DFT results

aqueous cleavage of the Si-N bond of Si(SiH3)(NH2)2-NHSiH3 (a cluster model of silicon-rich nitride) by H3PO4, extra explicit waters: 3, etchant: 1 M, mechanism: associative
functional: r²SCAN-D4/SMD//B3LYP-D4
remark: this method missed its lab check; probably overstates the barrier, as another protonated group would leave first; ωB97M-V's Si-N barriers are far below those from measured etch rates
effective activation Gibbs energy at 25 °C (maximum rise above the lowest preceding minimum, reactants included): 58.6 kJ/mol
log10 of the Eyring rate constant per bond (s⁻¹) at 25 °C and 1 M etchant: 2.5

silicon oxycarbide (amorphous, 9 at% C, 0 at% H, model formula Si42C10O64), reaction Si-C + H2 → Si-H + H-C of one molecule with one Si-C bond, at one 1.98 Å bond picked for a low transition state and for a low product, with the attacked Si bonded to 3 O and 1 C, and the leaving C to 4 Si at angles of 108°, 108° and 120° to the bond
functional: rev-vdW-DF2 on r²SCAN+rVV10 geometries
remark: barely checked against measurements; the glass is a bond-switching model; other bonds change too; probably about 0.2 eV too low, to judge by coupled cluster on molecules
E(TS) − E(free molecule) − E(empty glass): 1.89 eV
activation energy relative to the molecule's lowest-energy state next to the bond: 2.03 eV

hexagonal Ru (elemental ruthenium) (space group P63/mmc, hexagonal), interstitial H (H_{i}) diffusion, over-barrier hopping only, D_min direction, lying in the (001) plane
functional: r²SCAN + harmonic transition-state theory
remark: this method missed its lab check on activation energies
log₁₀ D (D in m²/s) at 100 °C: -16.0
log₁₀ D (D in m²/s) at 400 °C: -11.5
log₁₀ D (D in m²/s) at 800 °C: -9.5
activation energy for diffusion from the Arrhenius slope at 400 °C: 0.74 eV
log₁₀ of the diffusivity prefactor in m²/s at 400 °C: -6.0

low-density a-InGaZnO4 model with ρ = 4.75 g·cm⁻³, O atom (bonded to 1 In, 1 Ga and 1 Zn; 3.07 Å from the defect) at an O vacancy holding two H (charge +2; as one H on metal and a hydroxyl; the missing O was bonded to 2 In and 1 Ga; nearest metals Ga at 1.7 Å, In at 2.0 Å, In at 2.3 Å, In at 3.6 Å and Zn at 4.6 Å)
functional: HSE06 on r²SCAN geometries
remark: such values missed their lab check; a learned potential made the glass
¹⁷O quadrupole coupling constant (C_Q): 5.40 MHz

H/Cu(111) at a coverage of 4.6 atoms/nm², recoil ejection of H from the surface, 2.782 eV H recoil perpendicular to and away from the surface, outermost site, 3 H–Cu surface bonds, cell area 0.66 nm², 0 K, one run
functional: r²SCAN molecular dynamics
kinetic energy of H along the surface normal at t = 2.41 fs: 2.25 eV
kinetic energy of H along the surface normal at t = 5.31 fs: 1.25 eV
kinetic energy of H along the surface normal at t = 9.61 fs: 0.47 eV
kinetic energy of H along the surface normal at t = 15.12 fs: 0.23 eV

gaseous SiEt4⁺, doublet, cation of: tetraethylsilane
functional: ωB97X-D3(BJ)
smallest silicon–carbon internuclear separation (central atom to ligand): 1.847 Å
maximum Si–C distance (central atom to ligand): 2.194 Å
smallest C–Si–C bond angle: 100 deg
largest ∠C–Si–C: 117 deg

c-elemental silicon, substitutional Cu atom (Cu_{Si}), charge +1, spin 1, about C3v symmetry, nucleus: Si with 3 Si at 2.34 to 2.38 Å and 1 Cu at 2.35 Å, 2.35 Å from the atom with the most spin, mean of 3 alike
functional: PBEsol on HSE06 geometries
remark: the ground state is unsure
site spin magnetisation (Voronoi-cell integration): 0.180 electrons

tetragonal Al3Ti (titanium trialuminide) (space group I4/mmm, tetragonal), interstitial Ti (Ti_{i}), D0_22 structure
functional: LAK + defect scattering theory
remark: not checked against measurements; a host atom left its site as it relaxed
direction-averaged residual resistivity per atomic percent in the dilute limit: 31.8 μΩ cm per at.%

quartz (silicon(IV) oxide) (space group P3221, trigonal), Au-for-Si substitution (Au_{Si}), overall spin moment 0 μB when the defect charge is -1, 1 μB when it is -2
functional: HSE06 hybrid DFT
(-/2-) thermodynamic transition level above the valence band edge: 5.94 eV
(-/2-) thermodynamic transition level below the conduction band edge: 1.88 eV

an O vacancy with added F near the interface of amorphous Al2O3 on bixbyite In2O3(001), 2.4 Å into the bixbyite In2O3 from interface 1
functional: HISS
remark: one site in one model; not checked against measurements
fluorine binding energy (positive when bound, relative to the free atom) for a charge-conserving reaction at q = +1: 6.12 eV
F binding energy (relative to the isolated atom, positive means bound) with the electron chemical potential at the VBM of In2O3 (bixbyite): 2.58 eV
binding energy with respect to free atomic fluorine for a mid-gap Fermi level in bixbyite-type In2O3 (positive means favourable): 4.36 eV
BE w.r.t. free F atom (positive = bound, EF at bixbyite In2O3 CB edge): 5.93 eV

beta-trisilicon tetranitride, Si vacancy (V_{Si}), charge 0, spin 1, about Cs symmetry, nucleus: Si with 4 N at 1.73 to 1.74 Å, 4.38 Å from the atom with the most spin, mean of 2 alike
functional: DD-PBE0 on HSE06 geometries
remark: the isotropic part lacks core polarization
Fermi-contact hyperfine coupling a for silicon-29: -2.16 MHz
anisotropic ²⁹Si hyperfine constant b (A∥ = a + 2b): -0.39 MHz

the reaction MoOCl4* → MoCl4* + O* on Mo(110) precovered with 3.6 C2H5 per nm², 1.12 nm² cell
functional: r²SCAN+rVV10//rev-vdW-DF2
remark: the same calculation in rev-vdW-DF2 missed its lab check on clean surfaces' barriers; the layer rearranges into a higher form than its reference, and a lower one may exist; an adsorbed state may be short-lived; it may split as it lands; the barrier may be too high, as the path starts above the reactants' lowest state
activation energy from the adsorbed reactant: 0.43 eV

amorphous Al2O3 with 7.2×10¹⁴ OH/cm², reaction O-H* + GaMe3 → O-GaMe2* + CH4 (GaMe3 = trimethylgallium) at a full inhibitor layer of aniline (bound by aniline + OH* → C6H6N* + H2O; 4.5 per nm²), less one molecule per cell,, A = 1.11 nm², P = 10 Pa
functional: transition-state theory on r²SCAN+rVV10
remark: not checked against measurements; a higher saddle may lie on the way; one patch of a glass that a learned potential made; the slab has a lower form; with estimated vibrations
log10 of the net turnover frequency in s⁻¹ at 150 °C, neglecting competing reactions: -7.3
log10 of the net turnover frequency in s⁻¹ at 250 °C, neglecting competing reactions: -6.6
log10 of the net turnover frequency in s⁻¹ at 350 °C, neglecting competing reactions: -6.1

ligand redistribution CuCl(g) + Al(CH3)3(g) → Cu(CH3)(g) + Al(CH3)2Cl(g)
functional: ωB97X-D3(BJ)
new Cu–C bond length in the first product: 1.91 Å
Cu–C Mayer bond order in the first product (new bond): 1.11
q_Cu (Hirshfeld, product 1): 0.27 e
length of the newly formed Al–Cl bond in the second product: 2.11 Å
Mayer bond index for the Al-Cl bond formed in the second product: 1.14
Hirshfeld (stockholder) charge on the second product's Al atom: 0.58 e

AlN (wurtzite), B content 4.17% of cation sites, (0001) epitaxial film, -1% biaxial strain, alloy modeled by one Al46B2N48 SQS
functional: r²SCAN+rVV10
remark: not checked against measurements
open-circuit LA velocity along c, vL^D: 11.49 km s⁻¹

amorphous In-Ga-Zn oxide (In:Ga:Zn = 1:1:2), Ga atom (bonded to 4 O; 3.80 Å from the defect) at an O vacancy holding two H (charge +2; as one H on metal and a hydroxyl; the missing O was bonded to 1 In and 3 Zn; nearest metals Zn at 2.0 Å, Zn at 2.0 Å, In at 2.1 Å, Zn at 2.4 Å and Zn at 3.6 Å)
functional: HSE06 on r²SCAN geometries
remark: such values missed their lab check; a learned potential made the glass
C_Q (e²qQ/h) of ⁷¹Ga: -15.1 MHz

gas-phase reaction Hf(CH3)2Cp2 + cyclo[OSiH2OSiH2OSiH2OSiH2] → Hf(OSiH2OSiH2OSiH2OSiH2CH3)(CH3)Cp2, second reactant: a molecular model of a siloxane ring of four Si; surface modeled: silica
functional: r²SCAN-D4//ωB97X-D3(BJ)
remark: not checked against measurements
activation enthalpy at 298 K relative to the separated reactants on the singlet surface: 73.9 kJ/mol

previously adsorbate-free (110) face of rutile-structure TiO2 loaded with 5.2 HCl per square nanometer, 1.15 nm² surface cell
functional: r²SCAN+rVV10
remark: a rebuilt layer, which a real surface needn't reach; from a provisional projection; sensitive to the slab's thickness
mean Cl-Ti ICOHP for added Cl bonded to 1 Ti: -3.58 eV
⟨ICOBI⟩(Cl–Ti), added Cl, CN_Ti = 1: 0.70

reactant complex of the gas-phase ligand exchange Cu(P(CH3)3)(acac) + AlH3 → CuH(P(CH3)3) + AlH2(acac), singlet; acac: acetylacetonate
functional: PW6B95-D3(BJ)//ωB97X-D3(BJ)
remark: not checked against measurements
H − H(separated reactants) at 298 K: -152.6 kJ/mol

conversion of [Sb(H2PO4)(OH)2(H2O)2] to [Sb(HPO4)(OH)2(H2O)]⁻ in water by H⁺ dissociation coupled with H2O elimination, ligand, in any protonation state: phosphate
functional: ωB97M-V/C-PCM//B3LYP-D4 with no outer waters and a literature proton hydration energy
remark: the same calculation in ωB97M-V/SMD missed its lab check
dissociation constant (pKa, 25 °C): 4.2

epsilon-titanium(II) hydride (space group I4/mmm, tetragonal), after r2SCAN structural relaxation
functional: PBEsol + Boltzmann transport with a constant mean free path
remark: the same calculation in r2SCAN missed its lab check
nH(295 K) from the magnitude of the mean Hall coefficient: 2.67 ×10²² cm⁻³
Hall-effect mobility at 295 K per nm of carrier mean free path: 1.59 cm² V⁻¹ s⁻¹

amorphous HfO2 with 6.7×10¹⁴ OH/cm², reaction MoO2Cl2 → MoO2Cl* + Cl* at a full inhibitor layer of trimethoxy(propyl)silane (bound by Si(nPr)(OMe)3 + H* → SiC5H13O2* + CH4O; 2.5 per nm²), less one molecule per cell,, 1.19 nm² supercell
functional: rev-vdW-DF2//r²SCAN+rVV10
remark: not checked against measurements; from a constrained structure, not a true saddle; one patch of a glass that a learned potential made
apparent barrier (transition state vs. separated reactants): -0.88 eV
ETS − EIS, with the adsorbed state as initial state (IS): 0.39 eV
change in transition-state energy on inhibition, inhibited minus uninhibited, most favourable site on each surface: 0.47 eV

gaseous diborane (B2H6), B atom (bonded to 4 H and B; one of 2 alike), isolated-molecule calculation
functional: r²SCAN+rVV10
shortest B–H bond: 1.19 Å
longest B–H bond length: 1.31 Å
B–B bond length: 1.75 Å

hydroxylated β-Ga2O3(010), with 5.8 terminal OH and 5.8 bridging OH per nm², band of the O-H stretch of hydrogen-bonded OH bonded to Ga (2 modes per cell), 1.4 nm² cell
functional: r²SCAN+rVV10
remark: such values missed their lab check in r2SCAN+rVV10; noisy force constants; rough for a hydrogen-bonded group
Morse-corrected vibrational frequency: 3339 1/cm